| Crystal | Symmetry | System | Theory | δ_IS (Sn, rel. to CaSnO3 or SnO2) [mm/s] | Sn quadrupole splitting [mm/s] | V_zz at the Sn nucleus [×10²¹ V/m²] | tin electric field gradient (EFG) asymmetry parameter |
|---|---|---|---|---|---|---|---|
| Sr3Sn2As4 | C2/c | 119Sn Mössbauer spectrum | r2SCAN+rVV10 | 1.86 | -0.87 | 9.87 | 0.64 |